Relaxed structures from a DFT study of B on Al's site at the Al core of the 90° Shockley partial in AlAs (F-43m)

They can include metastable forms and reference structures, such as a clean host or a free molecule. Learned potentials proposed many of the starting structures, and made any amorphous part.

The defect in the dipole's cell (Al287As288B, charge +3, net moment 1 μB), relaxed in r2SCAN:
576
Lattice="19.6482 -19.728 0.0167 22.0094 19.728 -0.0284 0 0 16.0645" pbc="T T T"
As 20.441 -16.858 0.02
Al 22.731 -16.019 0.03
As 15.682 -13.563 0.017
As 22.629 -13.56 0.017
Al 18.008 -12.741 0.015
Al 24.909 -12.691 0.01
As 10.99 -10.279 0.03
Al 20.301 -9.456 0.003
Al 13.323 -9.445 0.006
Al 29.541 -6.21 0.015
Al 8.63 -6.12 0.029
As 29.61 -3.744 0.012
As 8.557 -3.641 0.036
Al 3.826 -2.867 0.027
Al 1.135 0.418 0.026
As 35.481 2.827 0.013
As 7.604 2.891 0.01
Al 37.808 3.702 -0.007
As 30.648 6.111 0.04
As 16.731 6.185 -0.008
As 23.63 6.174 -0.009
Al 19.039 6.999 -0.012
Al 25.965 6.991 0.002
Al 32.988 6.958 0.009
As 19.062 9.447 -0.001
As 26.004 9.457 0.001
Al 14.457 10.22 0.019
Al 21.367 10.281 -0.007
Al 28.334 10.281 0.017
As 21.33 12.741 -0.007
As 28.318 12.755 0.003
Al 16.728 13.483 -0.006
Al 23.638 13.566 -0.006
As 23.527 16.026 -0.014
Al 18.899 16.828 -0.019
As 3.49 -0.415 0.09
Al 7.987 0.448 0.086
Al 14.058 0.617 0.125
Al 30.633 3.629 0.098
As 14.436 12.663 0.068
Al 31.93 -3.018 0.228
As 32.487 -0.611 0.746
Al 11.499 0.659 1.417
As 12.235 -3.569 1.839
As 34.791 -0.619 1.752
Al 12.182 -6.075 1.949
As 28.842 -0.471 1.934
Al 24.369 0.431 1.918
As 10.948 2.98 1.913
Al 8.703 7.013 1.938
As 16.988 -16.846 2.022
Al 19.299 -16.017 2.03
As 19.176 -13.56 2.024
As 26.06 -13.519 2.001
Al 14.479 -12.772 2.027
Al 21.483 -12.736 2.024
As 14.476 -10.286 2.02
As 21.45 -10.276 2.012
As 28.338 -10.278 1.984
Al 16.814 -9.464 2.015
Al 30.649 -9.515 1.998
Al 9.827 -9.417 2.039
Al 23.754 -9.443 2.011
As 30.647 -7.086 2.007
As 16.86 -6.991 2.007
As 23.787 -6.986 2.003
As 9.843 -6.918 2.031
Al 19.198 -6.174 2.003
Al 26.096 -6.176 2
As 5.052 -3.67 2.038
As 19.332 -3.708 1.995
As 26.193 -3.715 1.991
Al 35.16 -3.051 2.017
Al 14.67 -2.862 1.956
Al 21.675 -2.866 1.988
Al 28.503 -2.93 2.009
As 15.195 -0.438 1.993
As 22.014 -0.414 1.956
Al 17.508 0.424 1.972
Al 39.351 0.431 1.981
As 4.225 2.864 2.018
As 17.747 2.872 1.981
As 24.684 2.879 1.981
Al 34.202 3.578 2.024
Al 20.065 3.712 1.986
Al 27.056 3.682 1.997
Al 6.467 3.77 1.993
Al 13.221 3.828 1.973
As 27.136 6.15 2.006
As 34.149 6.076 2.009
As 13.288 6.247 1.99
As 20.17 6.165 1.995
Al 15.602 7 2.001
Al 22.486 7.004 1.999
As 15.614 9.436 2.023
As 29.514 9.444 2.025
As 22.523 9.464 2.003
Al 17.913 10.259 2.008
Al 24.843 10.29 2.007
As 17.877 12.709 2.013
As 24.821 12.756 2.004
Al 20.168 13.55 2.003
Al 27.141 13.59 2.012
As 20.055 16.009 1.991
Al 22.343 16.85 1.994
As 22.035 19.307 2.007
Al 32.939 -6.306 2.118
Al 7.373 -2.801 2.076
Al 4.686 0.428 2.078
Al 29.484 6.956 2.051
As 7.097 -0.345 2.217
As 31.764 2.781 2.154
As 32.899 -3.872 2.264
Al 31.077 0.411 2.473
As 11.779 -0.399 3.668
Al 11.174 -2.799 3.92
As 38.144 -0.422 3.932
Al 14.059 0.443 3.947
Al 27.693 0.417 3.892
Al 35.758 0.415 3.891
As 14.324 2.888 3.945
As 9.849 6.259 3.949
As 20.454 -16.857 4.038
Al 22.746 -16.024 4.046
As 15.68 -13.567 4.032
As 22.633 -13.569 4.031
Al 18.007 -12.745 4.03
Al 24.921 -12.732 4.024
As 10.99 -10.281 4.041
As 17.98 -10.28 4.023
As 24.885 -10.285 4.016
Al 20.302 -9.459 4.021
Al 27.186 -9.489 3.997
Al 13.312 -9.412 4.016
As 27.187 -7.051 4.004
As 20.342 -6.995 4.012
As 13.334 -6.911 3.99
Al 29.503 -6.336 4.015
Al 15.698 -6.152 4.008
Al 22.659 -6.164 4.01
Al 8.685 -6.036 4.043
As 29.494 -3.918 4
As 36.298 -3.77 4.048
As 15.803 -3.678 3.994
As 22.782 -3.702 4
Al 3.82 -2.874 4.04
Al 18.19 -2.878 3.997
Al 25.103 -2.875 3.997
As 18.565 -0.429 4
As 25.383 -0.419 3.968
Al 1.174 0.423 4.025
Al 20.917 0.425 3.987
As 28.205 2.84 4.029
As 21.189 2.876 3.994
As 35.461 2.856 4.013
As 7.555 3.005 4.019
Al 16.63 3.712 3.981
Al 23.529 3.714 3.992
Al 37.805 3.698 3.996
Al 9.823 3.832 3.951
As 16.722 6.159 4.004
As 23.64 6.176 4.003
Al 12.147 7.041 3.991
Al 19.031 6.985 4.002
Al 25.974 7 4.011
Al 32.989 6.951 4.023
As 19.059 9.436 4.011
As 12.151 9.467 4.007
As 26.021 9.472 4.013
Al 14.469 10.218 4.038
Al 21.364 10.276 4.011
Al 28.353 10.311 4.025
As 21.329 12.735 4.01
As 28.363 12.801 4.015
Al 16.732 13.503 4.029
Al 23.636 13.562 4.01
As 23.524 16.022 4.003
Al 18.898 16.851 3.991
As 8.718 -3.513 4.051
As 3.522 -0.415 4.065
As 30.644 6.107 4.084
As 14.456 12.649 4.085
Al 30.62 3.624 4.151
Al 31.706 -3.044 4.266
Al 8.044 0.616 4.33
As 31.186 -0.625 4.801
Al 10.391 0.692 5.367
As 28.871 -0.62 5.772
As 34.818 -0.482 5.928
As 10.968 3.001 5.923
Al 13.237 3.789 5.917
As 16.972 -16.855 6.035
Al 19.292 -16.028 6.046
As 19.172 -13.569 6.041
As 26.064 -13.517 6.047
Al 14.512 -12.723 6.039
Al 21.482 -12.747 6.04
As 21.446 -10.287 6.03
As 28.338 -10.257 6.011
As 14.486 -10.245 6.027
Al 23.751 -9.46 6.025
Al 30.649 -9.491 6.036
Al 9.827 -9.418 6.05
Al 16.823 -9.447 6.027
As 30.646 -7.057 6.046
As 16.862 -6.979 6.015
As 23.776 -7.006 6.019
As 9.842 -6.918 6.048
Al 19.2 -6.168 6.017
Al 26.086 -6.214 6.016
Al 12.184 -6.084 6.022
As 26.158 -3.762 6.012
As 5.033 -3.701 6.041
As 19.329 -3.703 6.006
As 12.243 -3.58 6.018
Al 28.469 -3.041 5.998
Al 14.661 -2.887 6.027
Al 21.673 -2.866 6.008
Al 35.137 -2.945 6.037
As 15.065 -0.431 5.993
As 21.992 -0.414 6.013
Al 17.451 0.424 6
Al 24.329 0.442 5.995
Al 39.334 0.421 5.951
As 4.229 2.871 6.046
As 17.725 2.87 5.998
As 24.661 2.888 6.01
Al 20.057 3.706 6.001
Al 27.023 3.704 6.014
Al 6.481 3.77 6.046
As 13.292 6.216 5.986
As 20.165 6.161 6.011
As 27.124 6.167 6.027
As 34.197 6.158 6.03
Al 8.702 7.037 5.971
Al 15.6 6.996 6.009
Al 22.485 6.995 6.012
As 15.615 9.432 6.043
As 22.52 9.455 6.018
As 29.508 9.461 6.041
Al 17.918 10.248 6.02
Al 24.84 10.279 6.021
As 17.889 12.695 6.025
As 24.813 12.742 6.017
Al 20.174 13.558 6.016
Al 27.133 13.568 6.02
As 20.06 16.021 6.002
Al 22.352 16.86 6.01
As 22.055 19.32 6.002
Al 32.949 -6.294 6.105
Al 7.347 -2.836 6.052
Al 4.549 0.42 6.125
Al 34.28 3.692 6.055
Al 29.47 6.979 6.068
As 32.916 -3.856 6.193
As 6.854 -0.424 6.21
As 31.945 2.832 6.173
Al 32.601 0.453 6.486
As 10.585 -0.328 7.765
As 25.542 -0.416 7.94
Al 27.934 0.421 7.906
Al 35.977 0.396 7.889
Al 9.84 3.835 7.915
As 15.682 -13.56 8.047
Al 18.008 -12.739 8.048
Al 24.923 -12.703 8.048
As 17.979 -10.273 8.038
As 24.902 -10.255 8.036
Al 20.301 -9.455 8.036
Al 13.317 -9.427 8.043
Al 27.206 -9.447 8.023
As 20.341 -6.99 8.027
As 27.232 -6.996 8.028
As 13.351 -6.937 8.029
Al 15.71 -6.169 8.03
Al 22.661 -6.162 8.026
Al 29.542 -6.212 8.049
As 36.291 -3.795 8.024
As 15.836 -3.699 8.02
As 22.79 -3.697 8.017
As 29.61 -3.746 8.044
Al 18.203 -2.884 8.019
Al 25.115 -2.864 8.013
Al 10.895 -2.8 7.978
As 18.51 -0.428 8.025
As 38.287 -0.434 7.984
Al 20.862 0.426 8.011
Al 14.328 0.637 7.998
As 35.481 2.829 8.045
As 7.634 2.88 8.027
As 21.172 2.874 8.015
As 28.235 2.86 7.999
As 14.302 3.02 7.988
Al 16.659 3.748 8.008
Al 23.515 3.718 8.017
Al 37.808 3.705 8.025
As 16.726 6.184 8.022
As 23.627 6.175 8.026
As 9.848 6.254 7.979
Al 12.156 7.008 7.997
Al 19.04 6.996 8.021
Al 25.963 6.992 8.036
Al 32.988 6.962 8.041
As 12.16 9.437 8.015
As 19.063 9.447 8.032
As 26.004 9.459 8.035
Al 21.369 10.283 8.026
As 21.336 12.744 8.026
As 28.32 12.759 8.036
Al 16.731 13.487 8.027
Al 23.645 13.572 8.026
As 23.542 16.033 8.019
Al 18.9 16.83 8.013
As 20.455 -16.856 8.058
Al 22.748 -16.022 8.067
As 22.64 -13.564 8.051
As 10.988 -10.273 8.061
Al 8.632 -6.116 8.06
As 8.568 -3.638 8.07
Al 3.844 -2.858 8.063
Al 1.156 0.421 8.078
Al 8.076 0.436 8.14
Al 30.634 3.63 8.13
As 30.648 6.113 8.072
Al 14.463 10.229 8.053
Al 28.334 10.284 8.05
As 14.438 12.67 8.101
As 3.523 -0.405 8.169
Al 31.929 -3.019 8.26
As 32.487 -0.611 8.777
As 34.79 -0.619 9.784
Al 10.943 0.68 9.919
As 26.074 -13.54 10.043
As 14.475 -10.283 10.048
As 21.453 -10.277 10.042
As 28.338 -10.266 10.029
Al 16.813 -9.462 10.048
Al 30.653 -9.515 10.037
Al 23.757 -9.446 10.041
As 30.648 -7.086 10.042
As 16.858 -6.987 10.044
As 23.79 -6.99 10.033
Al 19.197 -6.173 10.036
Al 26.099 -6.18 10.031
Al 12.173 -6.071 10.023
As 19.329 -3.706 10.031
As 26.196 -3.719 10.022
As 12.218 -3.553 9.97
Al 35.16 -3.05 10.05
Al 14.644 -2.879 9.999
Al 21.672 -2.867 10.021
Al 28.505 -2.932 10.041
As 28.846 -0.473 9.966
As 21.998 -0.414 9.999
Al 17.402 0.426 10.028
Al 24.36 0.43 9.954
Al 39.346 0.432 10.011
As 17.715 2.868 10.021
As 24.679 2.877 10.014
As 10.902 3.066 9.979
Al 6.509 3.743 10.033
Al 20.048 3.706 10.021
Al 27.054 3.68 10.029
Al 13.222 3.799 10.041
As 27.134 6.149 10.039
As 34.149 6.077 10.039
As 13.279 6.222 10.022
As 20.16 6.161 10.031
Al 8.701 7.031 9.996
Al 15.595 6.99 10.035
Al 22.48 7.003 10.033
As 22.523 9.465 10.037
Al 17.91 10.253 10.041
Al 24.844 10.296 10.04
As 17.876 12.705 10.045
As 24.83 12.766 10.037
Al 20.168 13.548 10.034
Al 27.153 13.607 10.045
As 20.056 16.007 10.023
Al 22.345 16.849 10.024
As 22.026 19.305 10.035
As 16.99 -16.845 10.053
Al 19.302 -16.016 10.061
As 19.177 -13.559 10.054
Al 14.478 -12.77 10.056
Al 21.485 -12.736 10.053
Al 9.826 -9.418 10.073
As 9.837 -6.919 10.068
As 5.079 -3.644 10.073
Al 7.405 -2.761 10.116
As 14.986 -0.416 10.056
Al 4.773 0.443 10.145
As 4.255 2.867 10.056
Al 34.202 3.579 10.055
Al 29.483 6.955 10.084
As 15.61 9.428 10.055
As 29.512 9.443 10.058
Al 32.94 -6.306 10.152
As 31.764 2.781 10.186
As 32.899 -3.871 10.297
As 7.263 -0.287 10.347
Al 31.08 0.411 10.505
Al 27.696 0.416 11.922
Al 35.753 0.415 11.922
As 24.885 -10.286 12.046
Al 20.302 -9.461 12.049
Al 27.183 -9.483 12.038
As 20.345 -6.998 12.04
As 27.186 -7.047 12.04
As 13.341 -6.926 12.034
Al 29.503 -6.335 12.049
Al 22.661 -6.165 12.038
Al 15.698 -6.143 12.045
As 29.494 -3.917 12.033
As 15.795 -3.662 12.036
As 22.785 -3.705 12.029
Al 18.181 -2.877 12.031
Al 25.105 -2.878 12.026
Al 11.102 -2.766 12.036
As 18.489 -0.422 12.042
As 25.388 -0.422 11.994
As 38.137 -0.425 11.959
Al 1.172 0.425 12.043
Al 20.869 0.424 12.015
As 14.306 2.886 12.012
As 21.177 2.872 12.024
As 35.459 2.856 12.043
Al 16.62 3.709 12.034
Al 23.521 3.71 12.022
Al 37.803 3.696 12.025
Al 9.818 3.863 12.049
As 16.707 6.153 12.043
As 23.635 6.172 12.035
As 9.85 6.278 12.015
Al 12.153 7.028 12.038
Al 19.021 6.98 12.04
Al 25.97 6.997 12.043
As 19.054 9.431 12.045
As 12.154 9.456 12.042
As 26.017 9.469 12.045
Al 21.36 10.273 12.044
As 21.328 12.733 12.042
Al 23.636 13.562 12.042
As 23.525 16.022 12.033
Al 18.895 16.849 12.021
As 20.46 -16.854 12.066
Al 22.753 -16.019 12.075
As 15.679 -13.569 12.059
As 22.632 -13.566 12.061
Al 18.006 -12.746 12.059
Al 24.921 -12.733 12.054
As 10.99 -10.285 12.074
As 17.981 -10.282 12.052
Al 13.315 -9.423 12.051
Al 8.678 -6.054 12.085
As 36.297 -3.774 12.079
As 8.689 -3.538 12.105
Al 3.821 -2.87 12.069
As 3.52 -0.413 12.072
As 11.521 -0.275 12.097
Al 13.916 0.471 12.089
As 28.206 2.838 12.059
As 7.58 2.982 12.084
As 30.644 6.105 12.116
Al 32.989 6.949 12.055
Al 14.468 10.212 12.073
Al 28.349 10.306 12.058
As 14.456 12.643 12.118
As 28.357 12.795 12.05
Al 16.731 13.498 12.062
Al 30.62 3.623 12.182
Al 31.706 -3.044 12.298
Al 8.292 0.681 12.604
As 31.187 -0.625 12.833
B 10.316 0.718 13.54
As 28.872 -0.619 13.803
As 10.892 2.744 13.926
As 16.868 -6.981 14.042
As 23.775 -7.004 14.049
Al 19.205 -6.17 14.045
Al 26.084 -6.209 14.05
As 26.158 -3.759 14.044
As 19.334 -3.706 14.031
As 12.255 -3.603 14.045
Al 28.469 -3.039 14.03
Al 21.675 -2.868 14.035
As 34.819 -0.483 13.961
As 21.992 -0.416 14.02
Al 24.329 0.441 14.014
Al 39.327 0.419 13.976
As 17.724 2.861 14.036
As 24.661 2.887 14.037
Al 13.163 3.683 14.003
Al 20.053 3.7 14.035
Al 27.023 3.702 14.043
As 13.25 6.136 14.028
As 20.161 6.156 14.044
Al 8.695 7.042 14.029
Al 22.481 6.992 14.044
As 22.517 9.451 14.05
As 24.808 12.738 14.05
Al 20.166 13.55 14.047
As 20.054 16.014 14.032
Al 22.345 16.856 14.038
As 22.044 19.316 14.016
As 16.969 -16.856 14.063
Al 19.288 -16.028 14.071
As 19.168 -13.57 14.07
As 26.057 -13.51 14.08
Al 14.514 -12.733 14.069
Al 21.477 -12.745 14.069
As 14.492 -10.259 14.057
As 21.444 -10.286 14.06
As 28.335 -10.253 14.052
Al 16.826 -9.45 14.057
Al 23.748 -9.457 14.053
Al 30.648 -9.493 14.069
Al 9.827 -9.427 14.084
As 30.646 -7.059 14.078
As 9.842 -6.929 14.085
Al 32.949 -6.296 14.137
Al 12.186 -6.102 14.059
As 5.017 -3.706 14.075
Al 35.136 -2.947 14.068
Al 7.324 -2.839 14.095
Al 14.657 -2.846 14.07
As 14.962 -0.383 14.124
Al 4.534 0.431 14.122
Al 17.368 0.422 14.061
As 4.225 2.881 14.077
Al 34.28 3.69 14.086
Al 6.478 3.778 14.089
As 27.124 6.165 14.057
As 34.197 6.155 14.062
Al 15.564 6.953 14.053
Al 29.47 6.976 14.099
As 15.598 9.4 14.077
As 29.507 9.456 14.073
Al 17.903 10.23 14.054
Al 24.837 10.275 14.053
As 17.881 12.681 14.057
Al 27.127 13.563 14.055
As 32.916 -3.858 14.225
As 6.827 -0.426 14.202
As 31.945 2.831 14.205
Al 32.602 0.453 14.52
As 10.325 -0.286 15.5
Al 10.862 -2.75 15.916
Al 27.933 0.422 15.936
Al 35.979 0.394 15.922
Al 9.853 3.743 15.939
As 13.367 -6.964 16.047
As 15.847 -3.703 16.039
As 22.79 -3.696 16.046
Al 18.211 -2.884 16.044
Al 25.114 -2.862 16.044
As 18.551 -0.435 16.018
As 25.542 -0.414 15.965
As 38.291 -0.435 16.017
Al 20.884 0.425 16.022
As 21.183 2.874 16.042
As 28.235 2.86 16.03
As 14.339 3.012 16.033
Al 16.664 3.75 16.042
Al 23.521 3.718 16.046
As 9.852 6.187 15.996
Al 12.143 6.993 16.029
As 12.153 9.424 16.044
As 17.979 -10.276 16.069
As 24.895 -10.245 16.066
Al 27.201 -9.438 16.058
As 20.342 -6.991 16.058
As 27.229 -6.989 16.062
Al 15.717 -6.169 16.054
Al 22.661 -6.161 16.057
As 36.29 -3.797 16.056
